r2SCAN+rVV10 gives P-62m Pt2Ge(10-10) on Fm-3m Cu(110) a W_sep of 3.18 J m-2, a shortest distance across the interface of 2.28 Å and a V_CPD of 0.542 eV.
r2SCAN+rVV10 gives InSe(0001) (P6_3/mmc)/SrMg2Bi2(0001) a W_sep of 0.339 J m-2, a shortest distance across the interface of 2.99 Å and a dipole potential step across the interface of 0.473 eV.
r2SCAN+rVV10 predicts that HgIn(11-20)/Sc3InN(100) has a W_sep of 1.90 J m-2, a shortest distance across the interface of 2.88 Å and a V_CPD of 0.664 eV.
r2SCAN+rVV10 predicts that IrGe(001)/Cu(111), lattice match 2 has a W_sep of 2.82 J m-2, a shortest distance across the interface of 2.31 Å and a V_CPD of -0.165 eV.
r2SCAN+rVV10 predicts that ZrSi2(001)/BaAgP(0001), lattice match 2 (remark: this method failed a lab check: work of separation) has a W_sep of 0.985 J m-2.
r2SCAN+rVV10 gives Ca3Ti2O7(100)/ZnSe(100) a W_sep of 1.07 J m-2, a shortest distance across the interface of 1.92 Å and a dipole potential step across the interface of -2.15 eV.
r2SCAN+rVV10 predicts that P4/mbm Nb3B2(100) on P-3m1 TiTe2(0001) has a W_sep of 1.73 J m-2, a shortest distance across the interface of 2.56 Å and a V_CPD of -1.01 eV.
r2SCAN+rVV10 predicts that LiF(100)/BaSnO3(110), lattice match 4 has a W_sep of 0.547 J m-2, a shortest distance across the interface of 1.86 Å and a dipole potential step across the interface of -1.17 eV.